First-principles data

We ran HSE06 on V_Pd^{0} (next to 2 Al, 2 Hf and 8 Pd) in HfPd8Al2 [Immm] (33-atom supercell, referenced to the pure elements) (remark: doubtful: it includes the strain energy of another functional's geometry) and found that its formation energy E_f is 1.59 eV.
We ran PBEsol on Mg5Zn4 [I4/mmm] and found that its bulk modulus B is 51 GPa.
When ScPt4Al3 [R-3m] is calculated with HSE12s, the average DOS within approximately ±0.2 eV of the Fermi level is 0.244 states/eV per atom.
We ran WC on a thin film exposing the (11-20) face of W2Al (film thickness ~13 Å, {110}-oriented with respect to the parent cubic axes) and found that its average DOS within approximately ±0.2 eV of the Fermi level is 0.649 states/eV per atom.
When In4Se3S [P3m1] is calculated with vdW-DF-C09, the VRH shear modulus G is 16.94 GPa, the E_VRH is 43.35 GPa, the C11 is 66.11 GPa and the C12 is 25.01 GPa.
We ran AM05 on Sc_Sn in Cu3Sn [P63/mmc] (1/6 substitution) and found that its average DOS within approximately ±0.4 eV of the Fermi level is 0.309 states/eV per atom.
When the (1 0 0) surface of Ag4Al3 [C2/m] (thickness t = 11.0 Å) is calculated with HSE12s, the calculated bandgap energy is 0.00 eV.
We ran HSE06 on a neutral Ti-on-Nb antisite in Hf2NbTi2C5 [R-3m] (40-atom cell, from the pure elements) (remark: doubtful: it includes the strain energy of another functional's geometry) and found that its formation energy E_f is -0.49 eV.
When Au substituting for V (10-fold site) in SrV3O7 [Pmmn] (16.7% Au) is calculated with TASK, the total spin magnetic moment of the cell is 4 μB and the maximum site-projected spin moment is 1.117 μB.
When Ca3Pt3Ni2PdGe6 [F222] is calculated with HSE06 (remark: doubtful: it includes the strain energy of another functional's geometry), the E_form is -0.73 eV/atom.
We ran r2SCAN on the (10-10) surface of LiGaPb2O6 [P-31m] (18.7 Å film) and found that its average nearest-neighbor distance ⟨d_NN⟩ is 1.995 Å, its film thickness t from the outermost nuclear positions is 17.71 Å and its minimum nearest-neighbour distance is 1.890 Å.
We ran r²SCAN+SOC on Mo substituting for Nb in NbIr [P4/mmm] (1 in 16) and found that its energy of substitution is 0.26 eV.
When SrAgBiSe3 [P21/m] is calculated with PBEsol, the harmonic average of the effective mass of holes over crystal directions is 1.188 m_0, the VRH shear modulus G is 21.58 GPa, the E_VRH is 55.57 GPa, the ν_VRH is 0.287 and the polycrystalline P-wave velocity is 3.284 km s⁻¹.
We ran SevenNet-l3i5 (machine-learned potential) on Li3AlCu12 [Im-3m] and found that its VRH shear modulus G is 33.20 GPa, its E_VRH is 90.10 GPa, its highest zone-center phonon frequency of the computed cell is 445.5 cm⁻¹, its mixing energy relative to LiCu3 and AlCu3 in the Pm-3m structure is -1.146 meV per atom, its ν_VRH is 0.357 and its polycrystalline P-wave velocity is 4.634 km s⁻¹.
We ran PBEsol on Pb_In in In2Si2O7 [Fd-3m] (1/8 substitution) (remark: doubtful) and found that its energy of substitution is 2.66 eV.
We ran TASK on Ir4Sb4Te3S [R3] and found that its calculated bandgap energy is 1.06 eV.